* amorphous gallium-zinc oxide (2:1 Ga:Zn), O atom (neighbours Ga at 1.79 Å (which has 4 O), Ga at 1.88 Å (4 O), Ga at 1.98 Å (3 O); 3.05 Å from the defect) at an O vacancy holding one H (charge -1; as H on metal; the missing O was bonded to 3 Ga; nearest metals Ga at 1.5 Å, Ga at 1.7 Å, Ga at 2.1 Å, Zn at 3.6 Å and Ga at 3.6 Å): LAK on r2SCAN geometries (remark: such values missed their lab check; a learned potential made the glass; metals trap two of the electrons) ¹⁷O quadrupolar coupling constant C_Q 5.36 MHz, quadrupole asymmetry parameter η 0.23